DFT results

crystal & space group & system & method & result \\
\hline
NbRh$_2$Zn & I4/mmm, No. 139 & - & PET-OMAD-S (machine-learned potential) & Hill shear modulus 81.21 GPa; E$_{Hill}$ 216.2 GPa; single-crystal elastic constant C11 279.5 GPa; single-crystal elastic constant C12 165.1 GPa; single-crystal elastic constant C13 187.4 GPa; single-crystal elastic constant C33 286.7 GPa \\
W & Pm-3n & +1% uniaxial strain along [110], other dimensions held & r²SCAN & lowest optical-branch frequency at the BZ center (negative for an imaginary mode) 97.84 cm-1 \\
Mg$_3$SnSe$_4$ & I$\bar{4}$2m, No. 121 & - & GGA-PBEsol & hole eff. mass (directional harmonic avg.) 0.712 mₑ; single-crystal elastic constant C11 51.80 GPa; single-crystal elastic constant C12 39.91 GPa; single-crystal elastic constant C13 39.44 GPa; single-crystal elastic constant C33 48.45 GPa \\
RbAuSeTe$_2$ & C2/c, No. 15 & - & r²SCANh & calculated minimum vertical band gap 1.402 eV \\
BaPbTi$_2$O$_6$ & P4mm, No. 99 & - & GGA-PBEsol & lowest optical-branch frequency at the BZ center (negative for an imaginary mode) -92.11 cm-1 \\
Ca$_6$S$_5$Se & C2/m, No. 12 & - & r²SCAN & calculated electronic band gap 2.73 eV \\
VSnS2Se2 & P-3m1 & +1% biaxial strain in the (0001) plane & rVV10 & strain perpendicular to the (0001) plane -1.091 % \\
Pt4SiGe & Imma & - & WC & calculated electronic band gap 0.00 eV \\
InB$_3$N$_4$ & P$\bar{4}$3m, No. 215 & +2% biaxial strain in the (111) plane, other dimensions held & SCAN & ΔE vs. the undeformed cell 11.35 meV/atom; average in-plane stress (σ$_{xx}$ + σ$_{yy}$)/2 (tensile > 0) 11.73 GPa \\
Zr2WTiSi4 & Pm & - & MS-B86bl & mean atomic volume 16.0 Å³/atom \\
NaSr$_2$InI$_6$ & R3, No. 146 & - & HSE & calculated electronic band gap 3.89 eV \\
CaLa$_2$TiO$_6$ & R$\bar{3}$, No. 148 & - & evGW0@r²SCAN & calculated electronic band gap 5.85 eV \\
Fe$_8$Co$_2$InSn & I4/mmm, No. 139 & - & DFT-LDA & magnetic moment per atom 1.78 Bohr magnetons per atom \\
InGaAlP$_3$ & Cc, No. 9 & - & GGA-PBEsol & static dielectric constant 12.4 \\
Mg2Zn2CdO5 & Cm & - & HSE & electron band mass 0.30 mₑ \\
RbZnBiF$_6$ & P312, No. 149 & - & r²SCAN & lowest optical-branch frequency at the BZ center (negative for an imaginary mode) -66.38 cm-1; average electronic part of the relative permittivity 2.203; isotropically averaged refractive index n(λ → ∞) 1.484; signed birefringence (n$_ε$ − n$_ω$) -0.103 \\